CHC adsorbed at the (011) face of PtSi with Si termination (axis convention b < a < c); optB88-vdW//rev-vdW-DF2 (remark: the same calculation in rev-vdW-DF2 missed its lab check); formation energy referenced to gas-phase CH4 and H2: 3.41 eV
Ni(iPr-dad) adsorbed on Ni(111), iPr-dad: 1,4-diisopropyl-1,4-diazabutadiene; RPBE//rev-vdW-DF2 (remark: the same calculation in rev-vdW-DF2 missed its lab check); formation energy relative to Ni(s), CH4(g), NH3(g) and H2(g): 10.04 eV
Si-terminated TaSi2(10-12) slab with adsorbed cyclo[CH(SiH)CHCHCHCH]; r²SCAN+rVV10//rev-vdW-DF2 (remark: the same calculation in rev-vdW-DF2 missed its lab check); E_form (ref. SiH4(g), CH4(g), H2(g)): 5.07 eV
amorphous Ga-Zn-O (Ga:Zn = 1:5) containing one interstitial O2 molecule, at a site beside a void where it rests at charge 0 as a triplet O2 molecule, with O bonded to Zn at 2.44 Å, and O bonded to Zn at 2.40 Å, Fermi level at the conduction band minimum, against O2 gas; DFT (r2SCAN) (remark: a learned potential made the glass; not checked against measurements, and a related check on crystals missed; without dispersion; one site in one model); ΔEf (charge 0): 0.67 eV; ΔEf (charge -1): -0.01 eV; ΔEf (charge -2): -0.64 eV
interstitial H near the interface of amorphous Al2O3 on amorphous In3GaZn2O8, 5.3 Å into the amorphous In3GaZn2O8 from interface 1, bonded to 1 O at charge +1, bonded to 1 In + 1 Zn at charge -1, Fermi level at the VBM of amorphous In3GaZn2O8, against H2 molecules; DFT (r2SCAN) (remark: one site in one model; not checked against measurements); ΔEf, charge state +1: -2.62 eV; ΔEf, charge state -1: 2.45 eV
ZnBr adsorbed on W(110); rev-vdW-DF2 (remark: this method missed its lab check; some starts fell apart, so it may be short-lived); formation energy relative to Zn(s), HBr(g) and H2(g): -2.09 eV
O-site Cl dopant in amorphous InGaZnO (In/Ga/Zn = 1/3/6), at an O site originally bonded to Ga at 1.83 Å, Zn at 1.94 Å, Zn at 1.94 Å, Zn at 2.40 Å, Fermi level at the conduction band minimum, against ½Cl2 and ½O2; hybrid DFT (HSE06) (remark: a learned potential made the glass; not checked against measurements; one site in one model); ΔEf (charge +1): 2.40 eV
CC(O)CHC(CF3)O_ads on ruthenium (0001); r²SCAN+rVV10//rev-vdW-DF2 (remark: the same calculation in rev-vdW-DF2 missed its lab check); formation energy (gas-phase reference states: CH4, H2O, HF, H2): 7.52 eV
CH3NCH on the mixed silicon/titanium-terminated Ti5Si3 (0001) surface; rev-vdW-DF2 (remark: this method missed its lab check; the program warned about an electronic state); E_form (ref. CH4(g), NH3(g), H2(g)): 0.02 eV
O_i in a-In-Ga-Zn-O (In:Ga:Zn = 1:1:4), at a site where it rests at charge 0 as a peroxide ion, with O bonded to Zn at 2.03 Å, Zn at 2.10 Å, Zn at 2.11 Å, and O bonded to Zn at 1.96 Å, In at 2.26 Å, Fermi level at the conduction band minimum, against ½O2; DD-PBE0 (remark: a learned potential made the glass; not checked against measurements, and a related check on crystals missed; a single hole may be bound too weakly; one site in one model); ΔEf (charge -1): -0.02 eV
CH3CH2C(O)CHCCC_ads on iridium (211); optB88-vdW//rev-vdW-DF2 (remark: the same calculation in rev-vdW-DF2 missed its lab check); E_form (ref. CH4(g), H2O(g), H2(g)): 6.57 eV
N on O's site in amorphous InGaZnO4 of low density (5.53 g/cm³), at an O site originally bonded to Ga at 1.86 Å, Zn at 1.94 Å, In at 2.32 Å, In at 2.40 Å, Fermi level at the conduction band minimum, against ½N2 and ½O2; hybrid DFT (HSE06) (remark: a learned potential made the glass; not checked against measurements, and a related check on crystals missed; one site in one model); ΔEf (charge +1): 5.99 eV; ΔEf (charge -1): 3.87 eV
near-interfacial V_O in an amorphous HfO2/InGa3Zn2O8 bilayer, both layers amorphous, 2.5 Å into the amorphous InGa3Zn2O8 from interface 1, at a site bonded to 2 Ga + 1 In, Fermi level at the VBM of amorphous InGa3Zn2O8, against O2 molecules; DFT (r2SCAN) (remark: one site in one model; not converged with the cell's size; not checked against measurements); ΔEf, charge state +1: 1.89 eV
interstitial O near the interface of amorphous SiO2 on amorphous InGaZnO4, 0.4 Å into the amorphous InGaZnO4 from interface 2, bonded to 1 O + 1 Si at charge +1, bonded to 1 Si + 1 Zn at charge -2, Fermi level at the VBM of amorphous InGaZnO4, against O2 molecules; HISS (remark: one site in one model; not checked against measurements); ΔEf, charge state +1: -0.04 eV
Ir(PF3)3 on the mixed aluminum/iridium-terminated IrAl (110) surface; optB88-vdW//rev-vdW-DF2 (remark: the same calculation in rev-vdW-DF2 missed its lab check); formation energy relative to Ir(s), HF(g), PH3(g) and H2(g): -8.11 eV
F on O's site in amorphous In-Ga oxide (In:Ga = 1:5), at an O site originally bonded to Ga at 1.85 Å, Ga at 1.87 Å, Ga at 1.95 Å, Fermi level at the conduction band minimum, against ½F2 and ½O2; DD-PBE0 (remark: a learned potential made the glass; not checked against measurements; one site in one model; may include the glass's own relaxation; the ion has left its site, so it's more like an interstitial near a neutral vacancy); ΔEf (charge -1): 0.04 eV